Li2InTe2 (P-3m1) by r²SCAN => formation enthalpy -0.77 eV/atom
Li3Zn4NbS8 (P-4) by r²SCAN => formation enthalpy -1.13 eV/atom
Mg2RhAuSb2 (I-42d) by r2SCAN+rVV10 => formation enthalpy -0.54 eV/atom
Ba2Ni9B6 (R-3c) by r²SCAN => formation enthalpy -0.32 eV/atom
C3Bi2Se2 (C2/m) by r²SCAN => formation enthalpy -0.15 eV/atom
Ca3Ga3Ge3O14 (P321) by r²SCAN => formation enthalpy -2.28 eV/atom
In3GaN4 (P63mc) by r2SCAN+rVV10 => formation enthalpy -0.27 eV/atom
W2Re2O13 (C2) by r2SCAN+U+rVV10 => formation enthalpy -1.88 eV/atom
Ta5Re2Pd (P4/mmm) by r²SCAN => formation enthalpy -0.27 eV/atom
LiAl5Sb4Te2 (C2) by r2SCAN+rVV10 => formation enthalpy -0.40 eV/atom
Rb2MgBr2Cl2 (I4/mmm) by r²SCAN => formation enthalpy -2.03 eV/atom
TiNbO3(PO4) (P1) by r²SCAN => formation enthalpy -2.84 eV/atom
Fe2Co3Al (P-3m1) by r²SCAN => formation enthalpy -0.34 eV/atom
rutile molybdenum dioxide by r2SCAN+U => formation enthalpy -2.05 eV/atom [measured: formation enthalpy = -130 kcal/mol (tetragonal, TiO2 type, 298 K)]
La5InSe4 (I4/m) by r2SCAN+rVV10 => formation enthalpy -1.93 eV/atom
Li2TlBiMgSe4 (R3m) by r²SCAN => formation enthalpy -1.00 eV/atom
LaAl3C3 (P-6m2) by r²SCAN => formation enthalpy -0.30 eV/atom
Ca4Tc5O20 (C2/c) by r²SCAN => formation enthalpy -2.12 eV/atom
Li2Sc2W3TeO16 (P2) by r²SCAN => formation enthalpy -2.50 eV/atom
KCa6O6(O2) (P4/nmm) by r2SCAN+U => formation enthalpy -2.78 eV/atom
La2GaAl3 (R-3m) by r²SCAN => formation enthalpy -0.57 eV/atom
Sr4La2Co2TiO11 (Immm) by r²SCAN => formation enthalpy -2.93 eV/atom
Th2O2S (P-3m1) by GGA-PBEsol => formation enthalpy -3.13 eV/atom
Ca7ZnO8 (P4/mmm) by HSEsol => formation enthalpy -2.87 eV/atom